Simulation summary

According to GGA-PBEsol, GaIn3N2Sb2 (Pm) (+2.4% uniaxial strain along [001]) has an atomic volume of 21 Å^3/atom.
According to GGA-PBEsol, tetragonal Zr2RuGe2 (P4/mbm) (-0.5% uniaxial strain along [110]) has an atomic volume of 17 Å^3/atom.